solid hydrogen peroxide (HO), at 8 gigapascals by HSE06+D3 -> calculated E_gap 7.44 eV
GeSi5 (C2/m) by HSE -> calculated E_gap 1.09 eV
ScGeNO2 (Imma) by HSE -> calculated E_gap 2.53 eV
Zr₂In (P6₃/mmc) by HSE -> calculated E_gap 0.00 eV
Rb₂SeO₂F₄ (I4/m), keeping the Rb₂TeO₂F₄ lattice by CAM-B3LYP -> calculated E_gap 8.41 eV
TaIr₅ (Cmmm), ε_biax = +1.5% in the (001) plane by GGA-PBEsol -> calculated E_gap 0.00 eV
RbRhSe₂ (R3m) by vdW-DF2 -> calculated E_gap 0.70 eV
SrAgP (P6̄m2) by HSE -> calculated E_gap 0.00 eV